zinc-blende GaAs [F-43m], S on As's site next to interstitial H, in its lowest form at each charge; DD-r2SCAN; V_rel (q = 0): 3.2 Å³; formation energy sensitivity to equibiaxial tensile strain in the (001) plane for the defect with charge 0, ∂E_form/∂ε: -17 meV/%; dE_f/dε for uniaxial stress ∥ [110] (ε > 0 in tension, q = 0, min. over orientations): -20 meV/%; rate of change of the formation energy with uniaxial-stress tensile strain along [110], q = 0, highest value over orientations: 3 meV/%
α-BeO, (Li_Be + Li_Be) complex, lowest formation energy configuration for each q; DD-r2SCAN (remark: not checked against measurements); relaxation volume at charge -1, Fermi level at the top of the valence band: 9.8 Å³; relaxation volume (charge state -1, electron reservoir at the CBM): 1.7 Å³; rate of change of the formation energy with equibiaxial tensile strain in (001), charge -1, Fermi level at the top of the valence band: -363 meV/%; strain sensitivity of the defect formation energy under [100] uniaxial tensile stress, signed minimum over orientations (q = -1, Fermi level at VBM): -142 meV/%; strain coefficient of the formation energy (tension positive) for uniaxial loading along [100] with free lateral relaxation, most positive over orientations, charge -1, Fermi level at EV: -134 meV/%
diamond cubic Si, (Sb_Si + V_Si) complex, lowest formation energy configuration for each q; DD-r2SCAN (remark: the spin is unsure); relaxation volume at charge +1, Fermi level at the top of the valence band: -4.8 Å³; relaxation volume (charge state +1, electron reservoir at the CBM): -7.5 Å³; biaxial strain coefficient of the defect formation energy ((001) plane, tensile positive), lowest value over all orientations, charge state +1, Fermi energy at the valence-band edge: -36 meV/%; (dE_f/dε_∥)_max over orientations, (001) biaxial strain, tension positive, q = +1, EF = E_VBM: 184 meV/%; strain sensitivity of the defect formation energy under [110] uniaxial tensile stress, signed minimum over orientations (q = +1, Fermi level at VBM): -45 meV/%; strain coefficient of the formation energy (tension positive) for uniaxial loading along [110] with free lateral relaxation, most positive over orientations, charge +1, Fermi level at EV: 134 meV/%
hexagonal La2O3, (N_O + Si_La) complex, lowest formation energy configuration for each q; r²SCAN (remark: not checked against measurements); relaxation volume at charge -2, Fermi level at the top of the valence band: 6.4 Å³; relaxation volume (charge state -2, electron reservoir at the CBM): 5.9 Å³; rate of change of the formation energy with equibiaxial tensile strain in (001), charge -2, Fermi level at the top of the valence band: -90 meV/%; strain sensitivity of the defect formation energy under [100] uniaxial tensile stress, signed minimum over orientations (q = -2, Fermi level at VBM): -29 meV/%; strain coefficient of the formation energy (tension positive) for uniaxial loading along [100] with free lateral relaxation, most positive over orientations, charge -2, Fermi level at EV: -9 meV/%